Computed values

Al5PAs4 [I-4], (100) surface, 17.8 Å film by DFT-LDA → electron affinity (EA) 4.4 eV
InAl2P2As [P3m1, trigonal], (11-20)-oriented surface, t_film = 4.0 Å by GGA-PBEsol → electron affinity (EA) 3.8 eV
PbBr2 [Pnma, orthorhombic], two-dimensional crystal, 1 monolayer by HSE06@PBE → electron affinity (EA) 4.0 eV
rock salt CdO, (001)-oriented surface, t_film = 4.7 Å by r²SCAN → electron affinity (EA) 4.6 eV
CdSe2O5 [C2/c], (001) surface, 5.2 Å film by GGA-PBEsol → electron affinity (EA) 3.3 eV
ordered W0.25Mo0.75S2 [Cm, monoclinic], two-dimensional crystal, 1 monolayer by r2SCAN+D3(BJ) → electron affinity (EA) 4.3 eV
orthorhombic ZnSiN2, (100)-oriented surface, t_film = 13.2 Å by GGA-PBE → electron affinity (EA) 3.5 eV
Rb2PdC2 [P-3m1, trigonal], (11-20)-oriented surface, t_film = 5.3 Å by GGA-PBEsol → electron affinity (EA) 0.6 eV